Simulation summary

Nb adatom on free-standing 1H-WS2 monolayer with a WS_3 vacancy cut from the upper face, one W removed with three of its S neighbours / r2SCAN+rVV10 (remark: not checked against measurements; leaving the opening costs more) / out-of-plane diffusion barrier across the sheet from the top side, from the landing site 0.05 eV / penetration barrier from below, relative to the landing site 0.78 eV
wurtzite zinc(II) oxide, vacancy–lithium defect pair (V_Zn–Li_Zn), charge state -2, total spin 1/2, approximate point group C1 / DD-PBE0 on HSE06 geometries / summed spin population Σρ(Li) 0.00 electrons / summed spin population Σρ(O) 0.99 electrons / summed spin population Σρ(Zn) 0.01 electrons
diplatinum silicide (I4/mmm), vacancy on the silicon sublattice / RPBE (remark: the same calculation in r2SCAN missed its lab check on diffusion in compounds) / effective E_f of the defect in stoichiometric material at 300 °C 1.05 eV
polar orthorhombic (Pca21) HfO2 with Y on 12.5% of the cation sites and compensating vacancies on 3.12% of the O sites, (111) layer strained biaxially by +2%, random alloy modelled by a single Hf28Y4O62 SQS, no domain walls, long axis as 1 and polarization direction as 3, fluorite taken as the nonpolar reference / DFT-r2SCAN (remark: not checked against measurements) / 31 component of the piezoelectric stress tensor e -3.26 C m⁻² / 32 component of the piezoelectric stress tensor e -2.38 C m⁻² / 15 component of the piezoelectric stress tensor e -0.46 C m⁻² / 24 component of the piezoelectric stress tensor e 0.99 C m⁻²
reaction Mo(PhEt)* → Mo* + PhEt* on Mo(110), PhEt: ethylbenzene / rev-vdW-DF2 (remark: this method missed its lab check) / intrinsic activation energy of the surface step, from the adsorbed reactant 0.45 eV
bare C54-TiSi2(001), surface Ti atom (bonded to 2 H and 8 Si, and to C of the adsorbate; level with the adsorbate-free surface's top heavy atom) beside intact adsorbed Pt(MeCp)Me3, coverage 0.64 per nm² / RPBE ΔSCF on r2SCAN+rVV10 geometries (remark: its lab check passed, but had no case like this; the thin slab distorts; the surface is metastable, as it has a lower form; partly dissociated, with a bond stretched by over 18%; its calibration, in a metal, may not carry over; at best metastable, as a reacted form is lower) / binding energy E_b of the titanium 2p3/2 level with respect to the Fermi energy after calibration to one experimental line 454.01 eV
CH3CH(CH3)NCCHNC(CH3)CH3* fragmentation step giving CH3CH(CH3)NCCHN* + CH3CCH3* on a CoSi(100) slab with an Co/Si mixed termination / harmonic transition-state theory on rev-vdW-DF2 (remark: this method missed its lab check on barriers) / log₁₀ of the forward rate constant k_f (s⁻¹) at 200 °C 0.8 / log₁₀ of the forward rate constant k_f (s⁻¹) at 300 °C 3.1 / log₁₀ of the forward rate constant k_f (s⁻¹) at 400 °C 4.8 / log10 of the site-normalized backward rate constant in s⁻¹ at unit coverages, 300 °C 3.6 / common logarithm of the reaction probability per molecule striking the surface from the gas at 300 °C 0.0
the reaction CH3C* → CH3* + C* on Al/Ni-terminated NiAl(110) / optB88-vdW//rev-vdW-DF2 (remark: not checked against measurements) / energy of reaction with all species adsorbed separately 0.73 eV